First-principles data

* Zr3Rh5 [Cmcm], r2SCAN structure, axes b < c < a: r²SCAN+SOC product ρλ of resistivity and mean free path (constant mean free path, along a) 22.4 ×10⁻¹⁶ Ω m², product ρλ of resistivity and mean free path (constant mean free path, along b) 27.3 ×10⁻¹⁶ Ω m², product ρλ of resistivity and mean free path (constant mean free path, along c) 29.1 ×10⁻¹⁶ Ω m², product ρλ of resistivity and mean free path (constant mean free path, from the conductivity's mean over directions) 25.9 ×10⁻¹⁶ Ω m²
* CaRh6As4 [P-6m2], r2SCAN structure: PBEsol product ρλ of resistivity and mean free path (constant mean free path, along a) 18.9 ×10⁻¹⁶ Ω m², product ρλ of resistivity and mean free path (constant mean free path, along c) 19.1 ×10⁻¹⁶ Ω m², product ρλ of resistivity and mean free path (constant mean free path, from the conductivity's mean over directions) 19.0 ×10⁻¹⁶ Ω m²
* YCoIn₅ [P4/mmm], relaxed using the r2SCAN functional: PBEsol product ρλ of resistivity and mean free path (constant mean free path, along a) 16.3 ×10⁻¹⁶ Ω m², product ρλ of resistivity and mean free path (constant mean free path, along c) 25.5 ×10⁻¹⁶ Ω m², product ρλ of resistivity and mean free path (constant mean free path, from the conductivity's mean over directions) 18.5 ×10⁻¹⁶ Ω m²
* KHg2-type SrAl₂, crystal structure from r2SCAN, cell edges a, c, b in order of increasing length: PBEsol product ρλ of resistivity and mean free path (constant mean free path, along a) 29.3 ×10⁻¹⁶ Ω m², product ρλ of resistivity and mean free path (constant mean free path, along b) 54.4 ×10⁻¹⁶ Ω m², product ρλ of resistivity and mean free path (constant mean free path, along c) 41.1 ×10⁻¹⁶ Ω m², product ρλ of resistivity and mean free path (constant mean free path, from the conductivity's mean over directions) 39.1 ×10⁻¹⁶ Ω m²
* Li₂ZnSi [P6₃/mmc], relaxed using the r2SCAN functional: r2SCAN product ρλ of resistivity and mean free path (constant mean free path, along a) 32.6 ×10⁻¹⁶ Ω m², product ρλ of resistivity and mean free path (constant mean free path, along c) 140 ×10⁻¹⁶ Ω m², product ρλ of resistivity and mean free path (constant mean free path, from the conductivity's mean over directions) 43.8 ×10⁻¹⁶ Ω m²
* Ni₂In₃ [P3̄m1]: LAK (remark: not checked against measurements) product ρλ of resistivity and mean free path (constant mean free path, along a) 13.5 ×10⁻¹⁶ Ω m², product ρλ of resistivity and mean free path (constant mean free path, along c) 21.2 ×10⁻¹⁶ Ω m², product ρλ of resistivity and mean free path (constant mean free path, averaged over directions) 15.3 ×10⁻¹⁶ Ω m²
* SrAu₃Ge [P4/nmm], relaxed using the r2SCAN functional: LAK product ρλ of resistivity and mean free path (constant mean free path, along a) 16.9 ×10⁻¹⁶ Ω m², product ρλ of resistivity and mean free path (constant mean free path, along c) 11.7 ×10⁻¹⁶ Ω m², product ρλ of resistivity and mean free path (constant mean free path, from the conductivity's mean over directions) 14.7 ×10⁻¹⁶ Ω m²
* TiRh3 [Pm-3m]: TASK (remark: not checked against measurements) product ρλ of resistivity and mean free path (constant mean free path) 6.93 ×10⁻¹⁶ Ω m²
* MgZn2-type ScRu₂: r2SCAN (remark: not checked against measurements) product ρλ of resistivity and mean free path (constant mean free path, along a) 13.8 ×10⁻¹⁶ Ω m², product ρλ of resistivity and mean free path (constant mean free path, along c) 6.60 ×10⁻¹⁶ Ω m², product ρλ of resistivity and mean free path (constant mean free path, averaged over directions) 10.1 ×10⁻¹⁶ Ω m²
* SrSnP [P4/nmm], relaxed using the r2SCAN functional: LAK (remark: without dispersion, so weakly bound layers or chains may lie too far apart) product ρλ of resistivity and mean free path (constant mean free path, along a) 19.8 ×10⁻¹⁶ Ω m², product ρλ of resistivity and mean free path (constant mean free path, along c) 92.0 ×10⁻¹⁶ Ω m², product ρλ of resistivity and mean free path (constant mean free path, from the conductivity's mean over directions) 26.8 ×10⁻¹⁶ Ω m²
* MoBe₁₂ [I4/mmm], relaxed using the r2SCAN functional: HSE06 product ρλ of resistivity and mean free path (constant mean free path, along a) 27.3 ×10⁻¹⁶ Ω m², product ρλ of resistivity and mean free path (constant mean free path, along c) 17.5 ×10⁻¹⁶ Ω m², product ρλ of resistivity and mean free path (constant mean free path, from the conductivity's mean over directions) 23.0 ×10⁻¹⁶ Ω m²
* fluorite-type lutetium dihydride, relaxed using the r2SCAN functional: r²SCAN+SOC product ρλ of resistivity and mean free path (constant mean free path) 13.9 ×10⁻¹⁶ Ω m²
* Nb₃Au₂ [I4/mmm], relaxed using the r2SCAN functional: r²SCAN+SOC product ρλ of resistivity and mean free path (constant mean free path, along a) 10.8 ×10⁻¹⁶ Ω m², product ρλ of resistivity and mean free path (constant mean free path, along c) 18.5 ×10⁻¹⁶ Ω m², product ρλ of resistivity and mean free path (constant mean free path, from the conductivity's mean over directions) 12.5 ×10⁻¹⁶ Ω m²
* phi-AgIn₂, relaxed using the r2SCAN functional: r²SCAN+SOC product ρλ of resistivity and mean free path (constant mean free path, along a) 9.64 ×10⁻¹⁶ Ω m², product ρλ of resistivity and mean free path (constant mean free path, along c) 9.83 ×10⁻¹⁶ Ω m², product ρλ of resistivity and mean free path (constant mean free path, from the conductivity's mean over directions) 9.70 ×10⁻¹⁶ Ω m²
* BaCu₂Ga [R3̄m], relaxed using the r2SCAN functional: PBEsol product ρλ of resistivity and mean free path (constant mean free path, along a) 10.8 ×10⁻¹⁶ Ω m², product ρλ of resistivity and mean free path (constant mean free path, along c) 38.5 ×10⁻¹⁶ Ω m², product ρλ of resistivity and mean free path (constant mean free path, from the conductivity's mean over directions) 14.2 ×10⁻¹⁶ Ω m²
* ZrCuGa [P63/mmc], r2SCAN structure: r2SCAN (remark: the lattice has imaginary phonons at 295 K in one or more functionals) product ρλ of resistivity and mean free path (constant mean free path, along a) 12.0 ×10⁻¹⁶ Ω m², product ρλ of resistivity and mean free path (constant mean free path, along c) 8.89 ×10⁻¹⁶ Ω m², product ρλ of resistivity and mean free path (constant mean free path, from the conductivity's mean over directions) 10.7 ×10⁻¹⁶ Ω m²